Computed values

Within PBEsol, the band of the O-H stretch of weakly hydrogen-bonded OH bonded to Si (the 3rd highest in wavenumber of 3 such; one mode per cell) at the reacting site after the step Hf-O-H* + TiCl4 → Hf-O-TiCl3* + HCl (earlier: HfCl4 binds at O-H and loses Cl as HCl, then H2O replaces the grafted group's Cl with OH, releasing HCl (three times)) on α-cristobalite SiO2(101) with 4.9 single silanols per nm² (1.6 nm² cell) (remark: not checked against measurements; the product may have lower forms; rough, from few k-points) is found to have an infrared intensity per cell, sum of the two in-plane polarizations of 280 km/mol.